Sc3Rh2Pd (P4/mmm) | r2SCAN meta-GGA | K0 139 GPa
SbSc2 (P4/nmm) | r2SCAN meta-GGA | K0 77 GPa